Calculations on the reaction Si(OH)(OtBu)3 → Si(OtBu)3* + OH* (Si(OH)(OtBu)3 = tris(tert-butoxy)(hydroxy)silane) at a full inhibitor layer of aniline (bound by aniline → C6H6N* + ½ H2; 2.7 per nm²) on clean W(110) (supercell area 1.48 nm², p_gas = 10 Pa) with transition-state theory on rev-vdW-DF2//r2SCAN+rVV10 (remark: not checked against measurements; from a constrained structure, not a true saddle; the product can fall back, so it assumes a further step that takes 1 s; with estimated vibrations) yield a log10 of the site-normalized net reaction rate in s⁻¹ at 150 °C, with competing channels neglected of -13.5, a log10 of the site-normalized net reaction rate in s⁻¹ at 250 °C, with competing channels neglected of -12.4 and a log10 of the site-normalized net reaction rate in s⁻¹ at 350 °C, with competing channels neglected of -13.0.
Calculations on the reaction [C2H5S]* + Ru(tmm)(CO)3 → [C2H5S]Ru(tmm)(CO)2* + CO (Ru(tmm)(CO)3 = tricarbonyl(trimethylenemethane)ruthenium) at a full inhibitor layer of diethyl disulfide (bound by Et2S2 → 2 C2H5S*; 2.5 per nm²) on clean Ru(0001) (supercell area 1.57 nm², p_gas = 10 Pa) with transition-state theory on r2SCAN+rVV10 (remark: not checked against measurements; from a constrained structure, not a true saddle; the final products' energy is unknown; with estimated vibrations) yield a log10 of the site-normalized net reaction rate in s⁻¹ at 150 °C, with competing channels neglected of -34.7, a log10 of the site-normalized net reaction rate in s⁻¹ at 250 °C, with competing channels neglected of -28.3 and a log10 of the site-normalized net reaction rate in s⁻¹ at 350 °C, with competing channels neglected of -24.0.
With transition-state theory on ωB97M-V//r2SCAN+rVV10, we obtain for the reaction N-H* + HfCp(NMe2)3 → N-Hf(C5H5)(NMe2)2* + HNMe2 (HfCp(NMe2)3 = (cyclopentadienyl)tris(dimethylamido)hafnium) on α-cristobalite SiO2(101) surface with 4.9 NH2 groups per nm² (supercell area 1.63 nm², p_gas = 10 Pa) (remark: r2SCAN+rVV10 missed its lab check on sticking probabilities; the slab has a lower form; the surface is metastable, as it has a lower form) a log10 of the site-normalized net reaction rate in s⁻¹ at 150 °C, with competing channels neglected of 0.2, a log10 of the site-normalized net reaction rate in s⁻¹ at 250 °C, with competing channels neglected of -0.7, a log10 of the site-normalized net reaction rate in s⁻¹ at 350 °C, with competing channels neglected of -1.2 and a log10 of the site-normalized net reaction rate in s⁻¹ at 450 °C, with competing channels neglected of -1.6.
With transition-state theory on rev-vdW-DF2//r2SCAN+rVV10, we obtain for the reaction O-H* + SiPh(OMe)3 → O-SiPh(OMe)2* + MeOH (SiPh(OMe)3 = trimethoxy(phenyl)silane) on amorphous Al2O3 surface with an OH density of 7.2 nm⁻² (supercell area 2.22 nm², p_gas = 10 Pa) (remark: this method missed its lab check on sticking probabilities; a higher saddle may lie on the way; an unconfirmed saddle; from a constrained structure, not a true saddle; one patch of a glass that a learned potential made; the saddle may be that of another motion; the slab has a lower form) a log10 of the site-normalized net reaction rate in s⁻¹ at 150 °C, with competing channels neglected of -2.0, a log10 of the site-normalized net reaction rate in s⁻¹ at 250 °C, with competing channels neglected of -2.5, a log10 of the site-normalized net reaction rate in s⁻¹ at 350 °C, with competing channels neglected of -2.9 and a log10 of the site-normalized net reaction rate in s⁻¹ at 450 °C, with competing channels neglected of -3.2.